PBEsol run on As2 La2 Pd1 (P63/mmc), under 0.5 GPa pressure finished: density of states N(E) averaged over approximately EF ± 0.2 eV = 0.232 states/eV per atom
r2SCAN run on Fe3 Ni1 Pt2 (C2/m), under 3 GPa pressure finished: density of states N(E) averaged over approximately EF ± 0.2 eV = 0.556 states/eV per atom, spin polarization near the Fermi level = -49.26 %, largest local magnetic moment (spin contribution) = 3.163 μ_B
LDA run on Ag3 Cu2 Ni1 Sn2 (R3m), under 16 GPa pressure finished: density of states N(E) averaged over approximately EF ± 0.2 eV = 0.298 states/eV per atom
HSE06 run on Ru1 Si2 Zr6 (P-62m), with the lattice vectors of Zr6RuGa2 finished: density of states N(E) averaged over approximately EF ± 0.2 eV = 0.782 states/eV per atom
PBEsol run on Ge1 Ni1 (C2/m), under biaxial strain of +1% in the (001) plane finished: density of states N(E) averaged over approximately EF ± 0.2 eV = 0.397 states/eV per atom, energy relative to the unstrained structure = 2.083 meV/atom, ⟨σ∥⟩ (tension positive) = 2.534 GPa
WC run on Y6Ga2N (Fm-3m) finished: density of states N(E) averaged over approximately EF ± 0.2 eV = 0.686 states/eV per atom
r2SCAN+rVV10 run on Pb3 Te4 (R-3m) finished: density of states N(E) averaged over approximately EF ± 0.2 eV = 0.643 states/eV per atom
LDA run on Au5 In1 (P2/m) finished: density of states N(E) averaged over approximately EF ± 0.2 eV = 0.309 states/eV per atom
PBEsol run on B1 Ce1 Ir3 (Pm-3m), under biaxial strain of -1.6% in the (001) plane (remark: doubtful) finished: density of states N(E) averaged over approximately EF ± 0.2 eV = 1.637 states/eV per atom
r2SCAN-L run on Pd7 Ta1 (C2/m) finished: density of states N(E) averaged over approximately EF ± 0.2 eV = 0.614 states/eV per atom
HSE06 run on As1 S4 Sb2 (R-3m) finished: density of states N(E) averaged over approximately EF ± 0.2 eV = 0.311 states/eV per atom
vdW-DF-C09 run on Ge1 Li8 (I4/mmm) finished: density of states N(E) averaged over approximately EF ± 0.2 eV = 0.342 states/eV per atom, elastic constant C11 = 44.44 GPa, elastic constant C12 = 3.44 GPa, elastic constant C13 = 9.05 GPa, elastic constant C33 = 52.14 GPa, elastic constant C44 = 15.64 GPa